With B2GP-PLYP-D3(BJ)//ωB97X-D3(BJ), we obtain for gaseous MnCp(CO)(CNMe) (name: carbonyl(cyclopentadienyl)(methyl isocyanide)manganese) (remark: the singlet is spin-contaminated, so the true gap may differ much; a ground state's spin is unsure; spin-contaminated) a ΔE_elec(singlet − triplet) of -0.10 eV. Calculations on K_Ga in β-Ga2O3 in C2/m, monoclinic (on the Ga site with 6 O neighbours at a mean 2.00 Å, net spin 1 μB at charge -1 and 0 μB at charge -2) with HISS (remark: one charge is never the lowest (negative U); the host also self-traps holes; such barriers missed their lab check, and real ones can be far lower) yield a ΔEb for h⁺ capture (Marcus), initial charge state -2 of 0.13 eV. With DFT-r2SCAN, we obtain for vanadium at the coincidence-lattice interface of copper (111) with the titanium-terminated (111) face of TiN (one solute atom per 0.66 nm², matched at 4:3 surface cells, rotated by 30°, TiN strained by -2.4% and -2.4%) (remark: this method missed its lab check; an idealized interface, with no sites tried inside the TiN; the conductor would break within itself first) a ΔW_sep per solute atom (Rice-Wang), solute on the TiN fracture surface, negative for embrittlement of 0.33 eV and an areal change in work of separation caused by the solute (negative if embrittling), solute on the TiN fracture surface of 0.08 J/m². With PBEsol on HSE06 geometries, we obtain for Cu on Zn's site next to Li on Zn's site in wurtzite ZnO in P63mc (charge 0, spin 1, about Cs symmetry, nucleus: Cu with 4 O at 1.85 to 1.92 Å, part of the defect and with the most spin) (remark: transition-metal guests' couplings missed their lab check; the orbital term is left out, and may be large) a dipolar ⁶³Cu hyperfine coupling A_dip (A∥ = A_iso + 2A_dip) of -37.2 MHz. With harmonic transition-state theory on rev-vdW-DF2, we obtain for the reaction Ir(EtCp)(CO)2* + O* → Ir(EtCp)(CO)* + CO2* on Ir(111) precovered with 7.4 O per nm² (1.61 nm² cell) (remark: this method missed its lab check on clean surfaces' barriers; may be too fast, as any rise to the separated fragments isn't counted) a log10(kf/s⁻¹) at 200 °C, per site at unit coverages of -6.2, a log10(kf/s⁻¹) at 300 °C, per site at unit coverages of -2.8 and a log10(kf/s⁻¹) at 400 °C, per site at unit coverages of -0.5. With DFT-HSE06, we obtain for Si_i in tetragonal MgZnSe2 in P-4m2, tetragonal (an ordered alloy) (remark: a lower state may be missing; a charge may not be stable; this method missed its lab check on levels) a 0–0 transition energy for hole capture starting from charge state +1 of 1.59 eV, a lattice relaxation energy for hole capture by the +1 charge state of 1.18 eV, an avg. phonon energy (h⁺ capture at q = +1) of 18 meV, a lower bound on the HR factor for hole capture at charge +1 of 65.4 and a classical barrier for nonradiative hole capture in charge state +1 of 0.03 eV. Calculations on a wurtzite Al0.86Sc0.14N(0001) thin-film capacitor with its top and bottom Al(111) electrodes shorted together (8 cation planes thick, ordered alloy with zigzag chains of the rarer cation, fcc Al strained to fit the film, abrupt single-domain model, planes counted from the interface that the polarization points away from) with r²SCAN+rVV10 (remark: not checked against measurements; an electrode reconstructed) yield an electronic density of states D(EF) in cation layer 7 of 0.0055 per eV per cation and an electronic density of states D(EF) in cation layer 8 of 0.039 per eV per cation. Calculations on ferroelectric orthorhombic (Pca2_1) Hf0.5Zr0.5O2(001) sandwiched between RuAl(110) electrodes under short-circuit conditions (8 cation planes thick, ordered alloy, CsCl-type RuAl strained to fit the film, abrupt single-domain model, polarization counted from cubic fluorite, with 1/2 H added for each outermost cation at its top interface, at the top electrode) with PBEsol with a finer k-mesh on r²SCAN+rVV10 geometries (remark: the same calculation in r2SCAN+rVV10 missed its lab check; includes any change in the interface's bonding) yield a ferroelectric modulation of the electron barrier height (polarisation away from minus towards the electrode) of -0.41 eV. Calculations on tetragonal (P42/nmc) ZrO2 co-doped with 3.12 at.% Ba and 6.25 at.% Ta (cation basis) (stress-free, one quasi-random Zr29Ta2BaO64 cell) with DFT-PBEsol (remark: the same calculation in r2SCAN+rVV10 missed its lab check) yield a total energy difference with respect to the polar Pca2_1 polymorph of 21.5 meV per formula unit. Calculations on a surface Nb atom (bonded to 10 Nb, and to Cl of the adsorbate; level with the adsorbate-free surface's top heavy atom; one of 7 alike) beside the adsorbed product of the step MoCl5 → MoCl4* + Cl* on clean Nb(110) surface (coverage 0.81 per nm²) with r²SCAN ΔSCF on r²SCAN+rVV10 geometries (remark: its lab check passed, but had no case like this; the product may have lower forms) yield a Nb 3d5/2 BE (vs. EF, one-point calibration to experiment) of 202.67 eV, a ΔEB(Nb 3d5/2) relative to the substrate line of 0.40 eV, a Nb 3d5/2 CLS in the initial-state approximation, relative to the substrate peak of 0.51 eV and a final-state contribution to the Nb 3d5/2 core-level shift relative to the substrate peak of -0.11 eV. With HSE06 ΔSCF on r²SCAN+rVV10 geometries, we obtain for a surface Cu atom (bonded to O, and to O of the adsorbate; 0.6 Å below the adsorbate-free surface's top heavy atom) beside intact adsorbed acetic acid on Cu2O(111) (clean surface) (coverage 0.81 per nm²) (remark: its lab check passed, but had no case like this; another termination may be more stable; the surface is metastable, as it has a lower form; includes a rearrangement of the slab; its calibration, in a metal, may not carry over; less sure for a transition metal in a compound) a Cu 2p3/2 BE (vs. E_vac of the adsorbate-free surface, one-point calibration to experiment) of 937.75 eV. With DD-RSH-CAM, we obtain for Ru_Mo in 2H-MoS2 (remark: less sure for a partly filled d or f shell; a lower state may be missing) a transition level ε(1−/0) measured down from the CBM of 0.23 eV. Calculations on Y_Hf in ferroelectric orthorhombic HfO2 (charge 0, spin 1/2, about C1 symmetry, nucleus: Y with 7 O at 2.15 to 2.43 Å, part of the defect, 4.67 Å from the atom with the most spin) with DD-PBE0 on HSE06 geometries (remark: a lower, rearranged state exists; the defect's images may have set the spin's place; the electron may be partly the host's own) yield an atomic spin population (Voronoi partitioning) of 0.004 electrons. With rev-vdW-DF2//r²SCAN+rVV10, we obtain for the etch step (*Si)2(*SiH)Si• + C2F6(g) → (*Si)2(*SiH)SiF + CF3(CF2)(g) (the dangling bond taking F from C2F6) on Si(100)-(2×1), with one H on each dimer atom (1.18 nm² cell) (remark: not checked against measurements) an adsorption energy of the pre-reaction complex (negative if exothermic) of -0.23 eV, an overall reaction energy (isolated reactants to isolated products) of -0.43 eV, an adsorbed product complex energy with respect to the isolated reactants of -0.64 eV and an energy required to desorb the volatile reaction product of 0.21 eV. With LAK on r²SCAN geometries, we obtain for an O atom (bonded to 1 In, 1 Ga and 1 Zn; 2.53 Å from the defect) at interstitial H (charge -1; as a hydroxyl; nearest metals Ga at 2.3 Å, Ga at 2.3 Å, Zn at 2.8 Å, Zn at 3.0 Å and In at 3.0 Å) in amorphous In-Ga-Zn oxide (In:Ga:Zn = 1:2:1) (remark: such values missed their lab check; a learned potential made the glass; metals trap two of the electrons, and in HSE06 such forms are almost never as stable as charge +1; includes a lasting rearrangement of the glass) a C_Q (e²qQ/h) of ¹⁷O of 4.89 MHz. With TASK, we obtain for an O-vacancy–2H complex near the interface of a HfO2 overlayer on Ge(001) (0.4 Å into the amorphous HfO2 from interface 1, the upper (001) face of Ge against HfO2) (remark: one site in one model; the passivant doesn't stay bonded at the defect; includes a wider rearrangement of the stack; the same calculation in HSE06 missed its lab check) a +2/0 CTL with respect to the VBM of Ge of 0.38 eV. Calculations on wurtzite GaN with 16.7% Fe on the cation sublattice (stress-free, one quasi-random Ga40Fe8N48 cell) with r²SCAN+rVV10 (remark: not checked against measurements; an electronic state is unsure) yield a thickness-mode electromechanical coupling coefficient kt² of 1.5 %. With HSE06 + one-dimensional multiphonon theory, we obtain for a nearest-neighbor Ca_Ga–Cd_Ga pair in hexagonal GaN (net spin 0 μB at charge 0 and 1 μB at charge -1) (remark: the spin is unsure; may be a broken-symmetry spin state; from an extrapolated curve; near or past the s-wave limit, so it only shows fast capture; such values missed their lab check badly, and real capture can be far faster) a direct multiphonon hole capture cross-section at room temperature, charge state -1 of 4e-13 cm², a direct multiphonon hole capture cross-section at 150 K, charge state -1 of 9.2e-13 cm², a direct multiphonon hole capture cross-section at 450 K, charge state -1 of 2.4e-13 cm², a Cp (300 K, direct multiphonon capture, defect charge q = -1 before capture) of 4e-06 cm³/s and an activation energy of the hole capture cross section near 300 K for charge state -1 of -0.03 eV. With DFT-r2SCAN, we obtain for Pd on Ti's site in Ti2AlC in P63/mmc a Bader charge on Pd of -0.94 e, a magnetic moment on the Pd atom of 0 μB, a relaxation volume of -3.0 Å³, a nearest Pd–C separation of 2.28 angstrom and a nearest Pd–Al separation of 2.71 angstrom. Calculations on a Si vacancy near the SiO2/4H-SiC(1-100) interface (2.8 Å into the 4H-SiC from interface 1, at a site bonded to 4 C) with HISS (remark: one site in one model; the defect moves or rebonds away from this site; the same calculation in HSE06 missed its lab check) yield a U_eff (q = +1) of 1.07 eV, a U_eff (q = 0) of -0.53 eV and a U_eff (q = -1) of 0.89 eV. With HSE06 on r²SCAN geometries, we obtain for an O atom (bonded to 3 Ga at 1.87 to 2.05 Å) in a-InGaO (In:Ga = 1:5) (defect-free, quenched sample 8) (remark: such values missed their lab check; a learned potential made the glass) a C_Q (e²qQ/h) of ¹⁷O of 5.00 MHz. Calculations on one impact of a neutral 25 eV Ar atom on WS2 in the monolayer limit (incident along the normal, on a line that passes 1.08 Å from S at the top and 1.12 Å from W 1.6 Å below the top, slab at 0 K, depths below the host's highest atom, negative above it) with r²SCAN molecular dynamics (remark: one trajectory, not a mean) yield a projectile depth at 1.2 fs of -3.57 angstrom, a projectile depth at 7.1 fs of -2.92 angstrom, a projectile depth at 13 fs of -2.27 angstrom, a projectile depth at 19.2 fs of -1.63 angstrom, a projectile depth at 26.5 fs of -1.00 angstrom and a projectile depth at 39.2 fs of -0.38 angstrom. Calculations on C on O's site in rutile GeO2 in P42/mnm (charge -1, 1 unpaired electron, no free-carrier scattering, 1e20 defects/cm³) with PBEsol (partly with r²SCAN force constants) + T-matrix and Boltzmann transport (remark: the same calculation in r2SCAN missed its lab check on dopants that give free carriers; leaves out scattering by the defect's spin or reorientation) yield a mean phonon-defect scattering rate τ⁻¹ at 1.5 THz from the mass perturbation VM alone of 0.00056 ns⁻¹, a mean phonon-defect scattering rate τ⁻¹ at 2 THz from the mass perturbation VM alone of 0.0017 ns⁻¹, a mean phonon-defect scattering rate τ⁻¹ at 3 THz from the mass perturbation VM alone of 0.0076 ns⁻¹, a mean phonon-defect scattering rate τ⁻¹ at 4 THz from the mass perturbation VM alone of 0.020 ns⁻¹, a mean phonon-defect scattering rate τ⁻¹ at 6 THz from the mass perturbation VM alone of 0.28 ns⁻¹ and a mean phonon-defect scattering rate τ⁻¹ at 8 THz from the mass perturbation VM alone of 1.3 ns⁻¹. Calculations on Zr substituting for Hf at the 180° domain wall on (110) in ferroelectric orthorhombic (Pca2_1) HfO2 (with the tetragonal pattern reversed and the polar layers in register, charge 0, defect at (0, 0, 0) of the non-polar parent's cell, one defect per 73 Å² of wall) with LDA on r²SCAN+rVV10 geometries (remark: not checked against measurements) yield a binding energy of the defect to the domain wall, positive for attraction of 0.001 eV and an energy difference between the two domains (absolute value) of 0.000 eV.